First-principles data

crystal & space group & case & functional & remark & result \\
\hline
tetragonal NbNiIrGa & I-4m2 & 193Ir Mössbauer spectroscopy & r2SCAN meta-GGA & - & iridium quadrupole splitting Δ -0.66 mm/s; iridium electric field gradient (V_zz) -4.26 ×10²¹ V/m²; EFG asymmetry parameter η at the Ir site 0.00 \\
hexagonal LuAl3C3 & P63/mmc & hole transport & r2SCAN + SOC & The undoped crystal's own electrons and holes change the coefficient by 10 μV/K or more up to 10¹⁹ per cm³ at 600 K and up to 10²⁰ at 900 K, and the second set's often at heavier doping and lower temperature too. Those values, of which some even have their sign reversed, hang on the gap, and on giving electrons and holes the same relaxation time. r2SCAN usually makes a gap too narrow. HSE06 gives these bands a gap of 0.70 eV & 900 K Seebeck coefficient when doped to 1e+19 carriers per cubic centimeter 16 uV/K \\
trigonal Ta2CSe2 & P-3m1 & - & r2SCAN+rVV10 & - & elastic stiffness constant C44 20.1 GPa; elastic stiffness constant C14 -0.3 GPa \\
Ti2PtAuAl2 & P-6m2 & 197Au Mössbauer spectrum & r2SCAN meta-GGA & - & gold quadrupole splitting Δ 2.42 mm/s; gold electric field gradient (V_zz) 22.8 ×10²¹ V/m²; EFG asymmetry parameter η at the Au site 0.00 \\
orthorhombic CaAuZn2Al & Imm2 & 197Au Mössbauer spectroscopy & r2SCAN meta-GGA & - & gold quadrupole splitting Δ -1.12 mm/s; gold electric field gradient (V_zz) -10.3 ×10²¹ V/m²; EFG asymmetry parameter η at the Au site 0.36 \\
monoclinic CaNiP4O12 & C2/c & 300 K & r2SCAN+U & - & 90% thermal conductivity accumulation frequency 198 cm-1 \\
La2Sc2Si2N & I4/mmm & - & r2SCAN meta-GGA & - & volume 21.9 Å³ per atom \\
orthorhombic Pd2AuIn2 & Cmc21 & - & r2SCAN meta-GGA & - & gold electric field gradient (V_zz) 13.6 ×10²¹ V/m²; EFG asymmetry parameter η at the Au site 0.40; absolute value of the nuclear quadrupole coupling constant of gold 180 MHz; Au NQR frequency ν_NQR (highest line) 92.5 MHz \\
cubic Tm3Ir4Ge13 & Pm-3n & 193Ir Mössbauer spectroscopy & r2SCAN meta-GGA & - & iridium quadrupole splitting Δ 0.67 mm/s; iridium electric field gradient (V_zz) 4.36 ×10²¹ V/m²; EFG asymmetry parameter η at the Ir site 0.00 \\
tetragonal La2Rh3IrSi4 & P-4m2 & - & r2SCAN meta-GGA & - & iridium electric field gradient (V_zz) -7.36 ×10²¹ V/m²; EFG asymmetry parameter η at the Ir site 0.00 \\
quadruple perovskite CeCu3Mn4O12 & - & - & r2SCAN meta-GGA & - & Curie temperature 465 K; mean-field ordering temperature 537 K; Curie–Weiss temperature 537 K; magnon band width 125 meV; spin-wave stiffness coefficient 435 meV Å²; exchange stiffness constant 9.6 pJ/m \\
Hg0.125Zn0.75Mg0.125S/MgSSe (Se content 75%) heterostructure, coherently strained to (001)-oriented GaAs & - & - & HSE06 + SOC & the hole barrier from the first layer into the second missed its lab check & hole barrier from the first layer into the second layer 0.406 eV \\
monoclinic Ca3Al2As4 & C2/c & Al on the As site, 8f (0.11, 0.33, 0.48) & r2SCAN with HSE06 band edges & - & unpaired electron count at charge 0 2 \\
ScNi contact on InGaP2(001) & - & - & r2SCAN with HSE06 band edges & this method failed its lab check & Schottky barrier Φ_n 0.54 eV \\
BaMg5Bi4 & P-3m1 & - & r2SCAN+rVV10 and r2SCAN & - & polaron effective mass m_p* (holes) 0.23 m_0 \\
trigonal Rb3V5O14 & P31m & 300 K & r2SCAN meta-GGA & - & frequency below which phonons contribute 50% of κ_L in 100 nm grains 84 cm-1 \\
NaAuThTe3 & Cmcm & - & r2SCAN+rVV10 & - & gold electric field gradient (V_zz) -4.64 ×10²¹ V/m²; EFG asymmetry parameter η at the Au site 0.45 \\
CsZnBP2O8 & P-1 & at 300 K & r2SCAN meta-GGA & - & κ_L ∥ a (within one 100 nm grain) 1.4 W/(m·K); c-axis lattice thermal conductivity of a single 100 nm grain 1.1 W/(m·K) \\
tetragonal SrLaMnWO6 & I-4 & - & r2SCAN meta-GGA & - & magnon band width 100 meV \\
orthorhombic URuSi & Pnma & - & r2SCAN meta-GGA & - & ΔE_f -0.67 eV atom⁻¹ \\
Mn4Rh2As3 & Amm2 & - & r2SCAN + SOC & - & MAE density 0.35 MJ/m³; anisotropy energy E_ani 0.075 meV per magnetic atom; μ₀H_a 1.2 T; magnetic hardness parameter κ 0.91; BH_max limit 106 kJ/m³ \\
trigonal Au2ZnGa2 & P-3m1 & - & r2SCAN meta-GGA & - & gold electric field gradient (V_zz) 4.32 ×10²¹ V/m²; EFG asymmetry parameter η at the Au site 0.00; absolute value of the nuclear quadrupole coupling constant of gold 57.2 MHz; Au NQR frequency ν_NQR (highest line) 28.6 MHz \\
CaMg2Au2Ga2 & R-3m & - & r2SCAN meta-GGA & - & gold electric field gradient (V_zz) 18.2 ×10²¹ V/m²; EFG asymmetry parameter η at the Au site 0.00; absolute value of the nuclear quadrupole coupling constant of gold 241 MHz; Au NQR frequency ν_NQR (highest line) 120 MHz \\
amorphous TiO2 & - & Ni on Ti's site, mean over sites & HSE06 hybrid DFT & this method failed its lab check; a learned potential made the glass & (2−/1−) double acceptor level above the valence band 1.56 eV; (2−/1−) double acceptor level below the conduction band 2.68 eV \\
orthorhombic AgMnSnSe4 & Imma & - & r2SCAN meta-GGA & - & elastic stiffness constant C66 3.7 GPa \\
AlGaN (Al content 43.75%)/InGaN (In content 18.75%) heterostructure, coherently strained to (10−10)-oriented GaN & - & - & HSE06 + SOC & this method failed a lab check: barrier for holes & hole barrier from the first layer into the second layer -0.424 eV \\
orthorhombic Ca4MgSi2N6 & Fddd & Ca on the Mg site, in the growth regime where the defect forms most readily & r2SCAN with HSE06 band edges & - & defect formation energy of the 0 charge state for E_F at the valence band edge 0.39 eV \\
F-43m InP(100) on I-42d MgSiAs2(001), fit 2 & - & - & HSE06 hybrid DFT & not checked against measurements & hole barrier from the film into the substrate -0.09 eV \\
Rh2UO6 & P42/mnm & - & HSE06 + SOC & The electrons are so heavy that they may hop rather than move in bands, which the calculation assumes & intrinsic thermopower at 900 K 863 uV/K \\
amorphous InGaZnO$_{4}$ & - & point defect Mo$_{\mathrm{In}}$, arithmetic mean over sites & HSE06 hybrid DFT & this method missed its lab check; a learned potential made the glass; only 2 of 6 sites gave a value & E_t − E_V, vertical transition +3 → +2 2.38 eV; unrelaxed charge transition level, energy below E_CBM, +3 → +2 in the +3 geometry 0.22 eV \\
ZrIr4Sn6 & I-42m & - & r2SCAN meta-GGA & - & iridium electric field gradient (V_zz) -5.49 ×10²¹ V/m²; EFG asymmetry parameter η at the Ir site 0.25 \\
hexagonal IrNb4S8 & P63/mmc & 193Ir Mössbauer spectroscopy & r2SCAN meta-GGA & - & iridium quadrupole splitting Δ 0.21 mm/s; iridium electric field gradient (V_zz) 1.37 ×10²¹ V/m²; EFG asymmetry parameter η at the Ir site 0.00 \\